Relaxed structures from a DFT study of interstitial C near the interface of amorphous Al2O3 on amorphous InGaZnO4

They can include metastable forms and reference structures, such as a clean host or a free molecule. Learned potentials proposed many of the starting structures, and made any amorphous part.

A periodic cell (Al52CGa20In20O158Zn20, charge +2), relaxed in r2SCAN:
271
Lattice="11 0 0 0 11 0 0 0 25.6374" pbc="T T T"
O 7.584 9.49 0.234
O 0.281 9.92 0.234
Ga 8.305 3.748 0.335
In 2.587 3.963 0.529
Zn 6.974 0.258 0.74
Zn 3.569 0.554 0.715
O 5.705 7.192 0.661
Ga 5.707 5.311 1.088
O 8.976 5.332 1.096
In 3.586 7.527 1.103
O 1.402 7.729 1.149
In 9.418 9.1 1.065
O 5.883 3.244 1.194
In 10.955 6.152 1.18
O 3.854 5.395 1.359
O 9.102 2.668 1.631
O 3.114 2.213 1.684
Zn 0.009 2.904 1.667
O 3.334 9.848 1.657
O 0.412 0.972 1.755
Zn 1.455 9.658 1.841
O 0.942 4.497 2.194
O 5.822 0.313 2.397
O 9.645 7.553 2.544
O 8.765 10.626 2.465
Ga 5.781 2.148 2.598
O 6.407 5.586 2.875
Zn 8.45 5.827 2.946
Ga 10.34 0.33 3.088
O 4.309 7.725 3.112
Ga 2.858 2.054 3.478
Zn 8.851 2.91 3.522
O 0.377 9.752 3.491
In 4.254 9.915 3.544
O 1.047 6.733 3.746
O 7.147 2.142 3.851
O 4.601 2.738 3.925
Zn 4.979 4.748 3.97
Ga 1.337 4.895 3.995
Ga 10.727 8.001 3.98
In 7.357 10.963 4.153
O 2.94 0.437 4.317
O 1.609 3.036 4.341
O 9.376 4.584 4.263
Zn 2.873 7.145 4.276
In 6.05 7.365 4.297
O 10.081 1.486 4.498
O 6.006 9.433 4.528
O 3.204 5.216 4.612
O 7.941 6.943 5.009
Zn 1.552 10.217 5.024
O 2.927 8.874 5.118
Ga 5.769 2.502 5.511
O 6.188 4.319 5.541
O 8.737 10.101 5.499
Zn 0.135 2.941 5.626
O 10.659 8.177 5.783
O 6.659 0.994 6.003
O 0.86 4.921 5.952
In 8.301 5.039 5.959
O 5.053 6.859 6.126
In 2.812 4.115 6.44
In 9.729 0.573 6.512
O 4.203 2.445 6.628
In 8.664 8.28 6.59
Zn 0.298 6.576 6.724
O 0.782 10.799 6.708
Zn 2.84 0.964 6.929
In 3.881 8.343 6.903
O 9.733 2.663 7.031
O 1.546 2.515 7.12
Zn 5.676 5.424 7.338
O 4.198 10.442 7.268
O 9.41 6.355 7.391
O 1.749 7.734 7.584
In 6.385 10.875 7.686
O 7.446 4.467 7.797
O 7.033 8.862 7.786
Ga 0.778 9.328 7.832
O 8.432 0.485 8.224
O 4.034 4.562 8.161
In 8.072 2.615 8.546
Ga 4.377 2.719 8.618
O 10.077 9.146 8.577
O 6.056 1.94 8.731
In 0.224 3.044 8.664
Zn 8.539 5.576 9.006
O 4.188 8.376 9.027
O 3.325 1.176 9.06
O 5.925 6.153 9.247
Ga 3.888 10.283 9.166
O 1.95 9.822 9.281
O 10.916 1.213 9.599
O 9.51 3.909 9.622
Zn 2.276 7.789 9.556
In 6.289 8.187 9.612
O 5.694 10.405 9.844
O 1.732 3.868 9.862
Zn 1.648 0.598 9.976
In 9.329 0.055 10.116
Ga 4.582 5.279 10.135
Ga 9.892 8.028 10.059
O 8.278 7.127 10.2
O 0.438 7.11 10.256
O 4.4 3.431 10.508
Zn 6.116 1.317 10.602
O 8.057 1.663 10.633
O 3.091 6.395 10.666
In 1.143 5.427 11.126
Ga 2.739 3.058 11.255
O 9.71 9.407 11.333
O 2.152 1.391 11.644
In 9.289 3.03 11.667
O 3.385 9.264 11.784
O 5.293 5.862 11.91
Zn 7.373 6.316 11.85
Ga 4.21 7.457 11.919
O 5.937 8.376 11.985
O 0.101 3.893 12.094
O 5.214 1.083 12.246
O 7.904 4.511 12.198
Zn 5.077 10.198 12.286
O 10.063 1.158 12.642
O 2.476 4.35 12.707
Ga 0.889 1.064 12.926
Ga 9.786 8.848 13.107
O 8.32 7.637 13.253
Ga 2.292 9.01 13.285
Zn 4.242 4.931 13.352
O 0.535 8.14 13.405
O 3.268 7.284 13.473
Ga 5.846 1.889 13.718
Al 0.903 3.984 13.711
O 5.634 3.698 13.812
Al 7.412 4.061 13.829
Ga 6.726 8.366 13.846
O 1.447 10.604 13.838
O 7.698 2.239 13.9
O 10.941 5.658 13.868
O 6.322 10.136 14.071
O 1.18 2.33 14.151
O 9.478 4.068 14.265
C 9.783 5.286 14.406
O 9.5 9.896 14.573
In 9.222 0.99 14.66
Al 0.596 7.074 14.83
O 7.254 5.482 14.922
O 3.073 9.201 15.077
O 5.656 7.565 15.23
O 4.113 5.64 15.289
Al 3.666 7.493 15.297
O 5.343 1.339 15.436
O 0.965 4.287 15.589
Al 1.888 10.41 15.605
Al 8.723 6.388 15.722
O 2.021 6.73 15.69
Al 6.228 10.825 15.693
Al 1.397 2.511 15.944
O 3.14 3.291 15.857
Al 5.76 5.659 15.863
O 10.288 7.361 15.909
Al 2.571 4.987 16.048
O 10.398 2.069 16.11
O 8.082 8.14 16.155
Al 9.732 9.033 16.18
O 7.883 0.179 16.265
O 2.12 0.96 16.326
O 0.415 9.739 16.386
Al 4.619 2.646 16.459
O 5.69 4.042 16.753
O 5.531 9.675 16.801
Al 9.517 3.357 16.891
Al 6.495 8.126 16.932
O 8.822 5.006 16.974
O 7.887 2.703 17.294
O 3.948 7.635 17.283
O 6.561 6.301 17.405
Al 7.19 4.332 17.621
O 2.716 10.135 17.714
Al 7.851 1.036 17.82
O 2.543 5.184 17.824
Al 4.182 9.283 17.853
O 4.235 1.861 17.977
O 1.401 2.599 18.034
Al 0.971 9.567 18.077
Al 2.571 1.006 18.154
Al 2.74 6.855 18.332
O 1.335 7.891 18.492
O 10.141 9.06 18.511
O 10.11 3.382 18.567
O 6.433 0.452 18.66
O 9.341 0.768 18.737
Al 1.277 4.292 18.706
O 6.807 8.454 18.695
O 0.1 5.607 18.843
O 0.864 0.202 18.865
Al 10.874 1.784 18.865
Al 7.211 6.736 19.142
Al 10.695 7.347 19.206
O 7.485 4.692 19.333
Al 9.436 4.959 19.31
O 8.96 6.74 19.277
Al 5.072 1.452 19.521
O 4.568 9.291 19.628
Al 9.489 10.252 19.672
Al 6.386 9.905 19.805
O 3.27 0.835 19.946
O 3.446 6.714 19.951
O 5.949 6.342 20.338
O 1.942 4.209 20.38
O 0.478 1.905 20.548
O 5.972 2.759 20.467
O 7.998 10.175 20.521
Al 1.038 0.158 20.756
Al 6.145 4.584 20.815
Al 4.861 7.726 20.75
O 2.067 9.682 20.831
O 5.544 0.302 20.901
O 0.126 7.401 20.941
O 9.794 4.66 21.008
Al 3.763 10.396 20.992
Al 2.98 5.474 21.11
O 10.474 10.355 21.084
O 6.237 8.734 21.436
Al 1.352 2.995 21.554
O 4.393 4.552 21.67
Al 6.593 1.624 21.845
Al 1.655 8.136 21.769
Al 0.069 5.766 21.867
O 3.645 8.248 22.007
O 1.844 6.283 22.186
Al 7.595 9.601 22.152
O 8.258 2.327 22.269
O 7.186 4.848 22.313
Al 8.853 4.173 22.439
O 1.05 0.407 22.56
O 2.724 2.429 22.552
O 0.508 4.007 22.68
O 3.88 10.895 22.798
Al 10.619 10.223 22.886
O 6.986 0.085 23.016
Al 4.163 3.36 22.966
O 9.07 9.072 22.997
O 9.792 5.942 23.118
O 5.62 2.377 23.157
O 0.755 8.809 23.269
Al 2.499 0.826 23.352
O 5.022 6.432 23.595
Al 4.157 7.913 23.649
Al 6.579 5.763 23.723
Al 9.285 7.463 23.791
Al 5.363 10.826 23.786
Al 8.719 1.716 23.89
O 10.021 0.534 24.184
O 9.333 3.537 24.209
O 7.582 7.168 24.204
O 5.382 9.115 24.258
Al 0.116 3.95 24.365
O 4.082 3.481 24.727
O 2.844 8.069 24.784
O 2.164 0.541 25.011
Al 1.054 8.389 25.023
Al 5.736 2.644 25.052
O 6.707 4.608 25.103
O 7.525 1.953 25.204
O 1.014 5.169 25.236
Al 6.574 8.227 25.222
O 5.219 0.809 25.271
O 10.272 7.668 25.254
O 0.598 2.587 25.368
Al 0.453 0.755 25.521

A periodic cell (Al52CGa20In20O158Zn20), relaxed in r2SCAN:
271
Lattice="11 0 0 0 11 0 0 0 25.6374" pbc="T T T"
O 7.576 9.478 0.233
O 0.287 9.918 0.242
Ga 8.299 3.749 0.313
In 2.571 3.955 0.488
Zn 6.944 0.252 0.672
Zn 3.555 0.544 0.688
O 5.713 7.186 0.673
Ga 5.696 5.298 1.08
O 8.967 5.327 1.098
In 3.581 7.509 1.086
O 1.392 7.718 1.146
In 9.417 9.091 1.059
O 5.846 3.228 1.173
In 10.945 6.145 1.178
O 3.841 5.384 1.319
O 3.087 2.214 1.635
O 9.089 2.661 1.605
Zn 10.993 2.898 1.641
O 3.354 9.808 1.59
O 0.416 0.975 1.742
Zn 1.477 9.646 1.84
O 0.927 4.481 2.188
O 5.83 0.284 2.347
O 9.65 7.544 2.548
O 8.806 10.601 2.464
Ga 5.806 2.116 2.569
O 6.4 5.551 2.868
Zn 8.453 5.814 2.957
Ga 10.378 0.305 3.086
O 4.304 7.694 3.092
Ga 2.851 2.034 3.428
Zn 8.858 2.881 3.503
O 0.409 9.732 3.496
In 4.291 9.88 3.477
O 1.063 6.725 3.727
O 7.17 2.088 3.815
O 4.603 2.687 3.883
Zn 4.989 4.696 3.975
Ga 1.344 4.88 3.975
Ga 10.744 7.988 3.981
O 2.922 0.366 4.133
In 7.39 10.917 4.122
O 9.365 4.55 4.256
Zn 2.884 7.127 4.285
In 6.047 7.319 4.281
O 1.64 3.012 4.353
O 10.108 1.468 4.484
O 6.042 9.382 4.454
O 3.21 5.194 4.573
O 7.943 6.896 4.996
Zn 1.622 10.211 5.018
O 2.98 8.856 5.117
Ga 5.725 2.419 5.489
O 6.184 4.226 5.519
O 8.775 10.06 5.477
Zn 0.12 2.948 5.637
O 10.669 8.132 5.786
O 6.585 0.88 5.92
O 0.847 4.899 5.901
In 8.281 4.989 5.955
O 5.079 6.84 6.121
In 2.786 4.039 6.381
In 9.78 0.542 6.484
O 4.144 2.321 6.57
In 8.675 8.238 6.592
Zn 0.297 6.527 6.737
O 0.829 10.748 6.706
In 3.899 8.316 6.92
O 9.719 2.63 7.015
Zn 2.738 0.929 7.101
O 1.487 2.493 7.137
O 4.148 10.422 7.316
Zn 5.656 5.408 7.363
O 9.408 6.3 7.382
O 1.776 7.682 7.565
In 6.358 10.817 7.654
O 7.422 4.439 7.784
O 7.044 8.807 7.797
Ga 0.804 9.268 7.835
O 4.021 4.514 7.996
O 8.426 0.415 8.129
In 8.081 2.559 8.488
Ga 4.434 2.722 8.505
O 6.083 1.859 8.599
O 10.109 9.05 8.579
In 0.241 3.028 8.768
Zn 8.529 5.523 9.013
O 4.22 8.345 9.028
O 3.334 1.191 9.153
Ga 3.888 10.243 9.227
O 5.96 6.104 9.278
O 1.957 9.764 9.287
O 10.917 1.103 9.506
Zn 2.312 7.673 9.543
O 9.432 3.813 9.614
In 6.322 8.141 9.654
O 1.817 3.83 9.837
O 5.715 10.388 9.823
In 9.315 10.935 9.98
Zn 1.596 0.469 10.093
Ga 10.002 7.91 10.092
O 0.532 6.958 10.24
O 8.348 7.05 10.241
O 4.627 3.382 10.334
Ga 4.759 5.246 10.361
Zn 6.101 1.31 10.532
O 8.053 1.543 10.575
O 3.26 6.414 10.707
Ga 2.942 2.881 11.071
In 1.39 5.356 11.323
O 9.733 9.37 11.273
O 2.114 1.36 11.668
In 9.206 2.904 11.691
O 3.414 9.341 11.756
O 0.033 3.795 11.968
O 5.44 5.891 12.039
Zn 7.54 6.274 11.989
Ga 4.263 7.49 11.97
O 5.951 8.437 11.952
O 5.104 1.147 12.15
Zn 5.096 10.251 12.273
O 2.873 4.131 12.385
O 8.095 4.504 12.467
O 10.103 1.208 12.778
Ga 0.938 1.274 13.064
Ga 9.815 8.921 13.075
O 8.325 7.704 13.234
O 0.604 8.328 13.272
Ga 2.345 9.187 13.285
O 1.083 5.695 13.434
Zn 4.205 4.912 13.459
O 3.326 7.412 13.513
Al 0.399 4.12 13.648
Ga 5.753 1.893 13.654
O 7.603 2.116 13.725
Ga 6.72 8.408 13.825
O 5.625 3.698 13.929
O 1.522 10.776 13.922
Al 7.395 3.973 14.005
O 6.26 10.173 14.054
O 1.024 2.623 14.284
Al 0.783 7.02 14.484
O 9.471 9.956 14.535
C 9.8 4.667 14.641
In 9.215 1.089 14.758
O 9.077 3.584 14.989
O 7.281 5.512 14.974
O 3.103 9.269 15.096
O 5.718 7.617 15.249
O 4.092 5.706 15.344
Al 3.651 7.544 15.341
O 5.214 1.381 15.382
O 10.319 7.311 15.395
Al 8.862 6.255 15.654
O 1.97 6.809 15.736
Al 1.924 10.451 15.681
Al 6.16 10.903 15.673
O 2.999 3.432 15.86
Al 5.765 5.735 15.9
Al 9.829 8.933 15.967
Al 1.305 2.557 16.09
Al 2.424 5.094 16.127
O 7.795 0.317 16.23
O 8.238 8.081 16.243
O 2.165 1.035 16.316
O 0.595 4.29 16.311
O 10.475 1.895 16.416
Al 4.535 2.754 16.4
O 0.424 9.689 16.385
O 5.712 4.073 16.743
O 5.566 9.707 16.802
Al 9.719 3.502 16.854
Al 6.609 8.177 16.935
O 8.863 5.136 17.155
O 3.917 7.681 17.289
O 8.012 2.795 17.366
O 6.518 6.369 17.449
Al 7.229 4.361 17.625
O 2.718 10.175 17.674
Al 7.874 1.122 17.813
Al 4.194 9.318 17.835
O 4.258 1.934 17.93
O 2.528 5.242 17.889
O 1.481 2.569 18.115
Al 0.944 9.581 18.095
Al 2.597 1.06 18.152
Al 2.724 6.905 18.361
O 10.248 3.478 18.604
Al 1.107 4.332 18.575
O 1.352 7.952 18.583
O 10.174 9.084 18.616
O 6.452 0.509 18.659
O 6.82 8.518 18.712
O 9.319 0.795 18.779
Al 10.88 1.783 18.775
O 0.864 0.195 18.876
O 0.058 5.746 18.87
Al 7.19 6.786 19.164
Al 9.413 5.054 19.271
Al 10.666 7.431 19.299
O 7.447 4.745 19.352
O 8.917 6.826 19.415
Al 5.092 1.508 19.474
O 4.561 9.334 19.626
Al 9.468 10.287 19.693
Al 6.383 9.96 19.799
O 3.323 0.877 19.897
O 3.447 6.76 19.969
O 1.837 4.267 20.33
O 5.938 6.397 20.376
O 0.437 1.891 20.53
O 5.97 2.796 20.458
O 7.979 10.21 20.549
Al 0.978 0.171 20.765
Al 6.141 4.625 20.79
Al 4.836 7.765 20.759
O 5.55 0.348 20.895
O 2.073 9.74 20.871
O 9.768 4.699 20.987
O 0.115 7.451 21.022
Al 3.762 10.465 20.959
Al 2.934 5.473 21.052
O 10.438 10.357 21.121
Al 1.309 3.023 21.48
O 6.199 8.78 21.468
O 4.363 4.57 21.63
Al 6.582 1.653 21.819
Al 0.066 5.769 21.846
Al 1.667 8.156 21.79
O 3.622 8.25 22.03
O 1.843 6.277 22.184
Al 7.583 9.616 22.16
O 8.251 2.333 22.256
O 7.175 4.85 22.311
Al 8.849 4.178 22.408
O 2.694 2.447 22.496
O 1.007 0.427 22.579
O 0.472 3.992 22.66
O 3.867 10.928 22.778
Al 4.139 3.371 22.915
Al 10.604 10.224 22.904
O 6.983 0.103 23.032
O 9.051 9.072 23.017
O 5.607 2.401 23.133
O 9.8 5.93 23.133
Al 2.475 0.855 23.324
O 0.755 8.829 23.293
O 5.02 6.429 23.63
Al 6.577 5.757 23.718
Al 4.147 7.902 23.652
Al 9.282 7.457 23.782
Al 5.345 10.823 23.758
Al 8.691 1.707 23.874
O 9.99 0.527 24.207
O 9.309 3.532 24.204
O 7.58 7.159 24.205
Al 0.091 3.954 24.34
O 5.364 9.118 24.266
O 4.056 3.482 24.684
O 2.832 8.048 24.783
O 2.154 0.553 24.987
Al 5.71 2.649 25.021
Al 1.048 8.388 25.027
O 6.698 4.604 25.101
O 5.196 0.814 25.239
O 7.499 1.953 25.189
O 0.992 5.163 25.228
Al 6.564 8.218 25.215
O 0.581 2.59 25.349
O 10.262 7.667 25.254
Al 0.444 0.754 25.507

A periodic cell (Al52CGa20In20O158Zn20, charge +2), relaxed in r2SCAN:
271
Lattice="11 0 0 0 11 0 0 0 25.6374" pbc="T T T"
O 7.565 9.483 0.241
Ga 8.302 3.758 0.31
O 0.279 9.926 0.261
In 2.58 3.954 0.504
Zn 6.947 0.259 0.683
Zn 3.55 0.542 0.69
O 5.702 7.187 0.672
Ga 5.698 5.303 1.083
O 8.972 5.336 1.094
In 3.581 7.512 1.093
In 9.408 9.098 1.05
O 5.859 3.24 1.183
In 10.949 6.151 1.165
O 1.395 7.725 1.162
O 3.844 5.383 1.354
O 9.095 2.669 1.604
Zn 10.998 2.914 1.64
O 3.345 9.832 1.638
O 3.11 2.204 1.663
O 0.432 0.991 1.754
Zn 1.467 9.65 1.847
O 0.937 4.493 2.196
O 5.837 0.297 2.38
O 9.642 7.562 2.548
O 8.795 10.624 2.455
Ga 5.79 2.133 2.576
O 6.401 5.566 2.881
Zn 8.452 5.835 2.938
Ga 10.367 0.327 3.072
O 4.299 7.707 3.111
Ga 2.854 2.026 3.451
Zn 8.848 2.904 3.489
O 0.401 9.756 3.505
In 4.276 9.892 3.52
O 7.154 2.129 3.838
O 1.03 6.731 3.77
O 4.601 2.713 3.908
Zn 4.981 4.716 3.961
Ga 1.344 4.886 3.979
Ga 10.723 8.019 3.98
In 7.363 10.926 4.098
O 9.377 4.568 4.245
O 2.947 0.397 4.262
Zn 2.852 7.149 4.257
In 6.032 7.328 4.303
O 1.661 3.028 4.373
O 10.112 1.496 4.477
O 6.024 9.391 4.497
O 3.218 5.225 4.605
O 7.942 6.921 4.992
Zn 1.597 10.194 5.031
O 2.958 8.842 5.155
O 8.757 10.065 5.441
Ga 5.76 2.449 5.474
Zn 0.146 2.953 5.639
O 6.183 4.263 5.558
O 10.682 8.199 5.798
O 6.591 0.904 5.927
O 0.863 4.899 5.919
In 8.296 5.015 5.93
O 5.123 6.828 6.192
In 9.761 0.553 6.425
In 2.81 4.073 6.388
O 4.182 2.394 6.613
In 8.664 8.257 6.562
Zn 0.311 6.552 6.672
O 0.812 10.772 6.726
In 3.873 8.261 6.946
Zn 2.777 0.913 7.022
O 9.773 2.626 7.04
O 1.55 2.518 7.158
O 9.442 6.327 7.317
O 4.177 10.363 7.311
Zn 5.728 5.354 7.356
O 1.739 7.679 7.585
In 6.352 10.835 7.642
O 7.506 4.474 7.809
O 7.054 8.845 7.784
Ga 0.759 9.278 7.827
O 8.442 0.428 8.098
O 4.016 4.568 8.122
In 8.118 2.57 8.476
Ga 4.4 2.653 8.538
O 6.101 1.891 8.615
O 10.106 9.043 8.674
In 0.272 2.993 8.751
Zn 8.772 5.539 8.963
O 3.317 1.118 9.072
O 4.235 8.27 9.082
Ga 3.865 10.173 9.2
O 1.936 9.717 9.3
O 5.969 6.013 9.406
O 10.961 1.135 9.627
Zn 2.057 7.624 9.553
In 6.358 8.127 9.597
O 9.498 3.814 9.655
O 5.663 10.411 9.864
In 9.384 10.877 9.902
O 1.704 3.828 10.007
Ga 4.385 5.226 10.034
Zn 1.668 0.483 10.082
O 8.289 7.081 10.167
O 4.516 3.361 10.345
O 0.357 6.791 10.294
Ga 9.96 7.925 10.264
Zn 6.136 1.354 10.511
O 8.095 1.483 10.532
O 3.003 6.392 10.673
Ga 2.921 2.961 11.211
Zn 7 5.637 11.219
O 9.891 9.448 11.36
In 1.09 5.204 11.514
O 2.257 1.334 11.694
In 9.148 2.809 11.69
Ga 4.175 7.47 11.695
O 3.387 9.356 11.699
O 5.165 5.787 11.849
O 5.893 8.39 11.813
Zn 5.119 10.339 12.02
O 5.244 1.244 12.177
O 10.984 3.381 12.318
O 8.101 4.553 12.293
O 2.755 4.2 12.545
O 10.212 0.806 12.76
C 8.954 7.325 12.773
Ga 0.939 1.5 12.931
Ga 10.649 9.914 13.06
O 8.019 7.666 13.314
O 0.822 8.335 13.275
Ga 2.502 9.231 13.313
Zn 4.324 4.839 13.411
O 0.398 5.59 13.461
O 3.956 7.636 13.543
O 7.832 2.161 13.643
Ga 5.948 2.005 13.655
Ga 5.793 8.355 13.748
O 1.378 10.74 13.833
O 5.894 3.817 13.925
Al 7.731 4.101 13.994
O 6.011 10.131 14.018
Al 0.051 3.986 14.123
O 1.001 2.506 14.379
Al 0.6 6.993 14.428
O 9.521 9.935 14.51
In 9.252 1.071 14.835
O 9.389 3.796 14.809
O 7.441 5.592 15.019
O 3.06 9.245 15.118
O 5.316 1.46 15.343
O 4.13 5.673 15.325
O 1.975 6.721 15.45
O 10.165 7.205 15.411
Al 3.633 7.492 15.415
O 5.725 7.576 15.416
Al 6.096 10.887 15.632
Al 1.869 10.417 15.686
O 3.063 3.392 15.842
Al 5.821 5.693 15.884
Al 9.82 8.927 15.918
O 0.642 4.288 15.991
Al 2.43 5.043 16.035
Al 1.403 2.518 16.11
Al 8.643 6.46 16.055
O 7.751 0.277 16.179
O 2.214 0.978 16.297
O 10.499 1.875 16.437
Al 4.586 2.745 16.422
O 8.246 8.219 16.397
O 0.409 9.621 16.384
Al 9.769 3.552 16.669
O 5.741 4.087 16.776
O 5.503 9.725 16.814
Al 6.58 8.239 16.984
O 8.05 2.774 17.216
O 8.921 5.121 17.182
O 3.845 7.649 17.295
O 6.673 6.372 17.408
Al 7.274 4.296 17.648
O 2.681 10.134 17.685
Al 7.86 1.112 17.763
O 2.445 5.24 17.801
O 4.273 1.901 17.923
Al 4.152 9.29 17.869
O 1.513 2.586 18.043
Al 0.924 9.564 18.125
Al 2.603 1.027 18.157
Al 2.691 6.856 18.402
O 10.296 3.502 18.49
O 1.336 7.923 18.57
O 6.46 0.51 18.651
O 9.299 0.798 18.739
Al 10.86 1.787 18.682
Al 1.143 4.303 18.672
O 6.764 8.498 18.746
O 10.192 9.092 18.676
O 0.858 0.217 18.831
O 0.104 5.731 18.94
Al 7.204 6.772 19.182
Al 9.447 5.022 19.265
Al 10.67 7.43 19.334
O 7.478 4.7 19.355
O 8.934 6.805 19.366
Al 5.093 1.491 19.484
O 4.535 9.314 19.639
Al 9.451 10.314 19.702
Al 6.364 9.959 19.824
O 3.313 0.862 19.891
O 3.455 6.713 19.973
O 1.901 4.229 20.348
O 5.94 6.365 20.358
O 0.443 1.929 20.456
O 5.97 2.78 20.463
O 7.965 10.204 20.55
Al 0.965 0.205 20.739
Al 6.144 4.6 20.808
Al 4.843 7.744 20.771
O 5.538 0.331 20.89
O 2.036 9.746 20.853
O 9.776 4.679 20.983
Al 3.736 10.445 20.971
Al 2.951 5.46 21.102
O 0.092 7.464 21.054
O 10.42 10.415 21.123
Al 1.31 2.994 21.497
O 6.201 8.76 21.469
O 4.384 4.564 21.66
Al 6.588 1.637 21.832
Al 1.649 8.172 21.804
Al 0.059 5.769 21.858
O 3.608 8.261 22.018
O 1.832 6.282 22.185
Al 7.581 9.607 22.169
O 8.253 2.331 22.266
O 7.179 4.85 22.315
Al 8.852 4.177 22.414
O 1.003 0.486 22.549
O 2.705 2.449 22.51
O 0.477 3.991 22.658
O 3.858 10.921 22.78
Al 4.148 3.362 22.938
Al 10.603 10.255 22.9
O 6.971 0.095 23.027
O 9.058 9.079 23.015
O 5.608 2.384 23.145
O 9.786 5.926 23.129
Al 2.473 0.856 23.327
O 0.768 8.875 23.299
O 5.021 6.449 23.606
Al 4.14 7.919 23.649
Al 6.574 5.766 23.717
Al 9.279 7.46 23.781
Al 5.339 10.832 23.767
Al 8.704 1.719 23.886
O 10.002 0.537 24.213
O 9.322 3.533 24.212
O 7.577 7.169 24.206
Al 0.106 3.951 24.344
O 5.356 9.126 24.27
O 4.066 3.481 24.704
O 2.83 8.057 24.79
O 2.151 0.537 24.987
Al 5.718 2.648 25.033
Al 1.048 8.407 25.032
O 6.698 4.613 25.103
O 7.504 1.957 25.195
O 1.004 5.163 25.23
O 10.272 7.672 25.246
Al 6.556 8.223 25.216
O 5.199 0.814 25.257
O 0.602 2.594 25.357
Al 0.448 0.76 25.518
